DFT (PBEsol) predicts that Ti2Pt3Zn2 [R-3m] has a formation energy per atom of -0.69 eV per atom.

TM predicts that KAgInCl6 [C2] (remark: doubtful: it includes the strain energy of another functional's geometry) has a formation energy per atom of -1.15 eV per atom.

r²SCAN+rVV10+SOC gives BaIr4Ge6 [I-42m] a formation energy per atom of -0.39 eV per atom.

hybrid DFT (HSE06) predicts that Ru2RhAl3 [P-3m1] (remark: doubtful: it includes the strain energy of another functional's geometry) has a formation energy per atom of -1.06 eV per atom.

rMS-RPBEl gives Cs2UI5Br [I4mm] (remark: doubtful: it includes the strain energy of another functional's geometry) a formation energy per atom of -1.20 eV per atom.

DFT (PBEsol) gives La2YSn [P4/mmm] a formation energy per atom of -0.50 eV per atom.

DFT (r2SCAN) predicts that Co5Ni3B4 [Amm2] (remark: doubtful: it includes the strain energy of another functional's geometry) has a formation energy per atom of -0.21 eV per atom.

r²SCAN+D3(BJ) predicts that Zn2CdHgAs8 [C222] (remark: doubtful: it includes the strain energy of another functional's geometry) has a formation energy per atom of -0.08 eV per atom.